At the r²SCAN level, a Zn atom (bonded to 4 O; 2.66 Å from the defect) at interstitial H (charge -1; as a hydroxyl; nearest metals In at 2.5 Å, Zn at 2.7 Å, Zn at 2.7 Å, In at 3.6 Å and Ga at 3.6 Å) in underdense amorphous InGaZnO4 of density 4.75 g/cm³ (remark: not checked against measurements; a learned potential made the glass; metals trap two of the electrons, and in HSE06 such forms are almost never as stable as charge +1; without the cell's charged background, about 0.2 eV higher per unit of positive charge; with the core hole its sign may differ) shows an initial-state Zn 1s binding-energy shift (relative to its element's mean in the defect-free film) of -0.62 eV and an initial-state Zn 1s binding-energy shift (relative to the same atom without the defect) of -0.01 eV.